Computed values

Calculations on K$_8$BC$_7$ (P1) (middle dopant pair) with r²SCAN+rVV10 (remark: doubtful: it includes the strain energy of another functional's geometry) yield an interaction energy of the pair (negative for attraction) of -0.005 eV.
With MACE-MPA-0 (machine-learned potential), we obtain for CsK$_{11}$Ga$_{12}$H$_{12}$ (P1) (well-separated dopants) an interaction energy of the pair (negative for attraction) of -0.031 eV.